Calculated properties

Crystal & Space group & Functional & Volume [Å³/atom] \\
\hline
Y$_3$Bi$_{12}$IrO$_{24}$ & R$\bar{3}$ & r²SCAN & 17 \\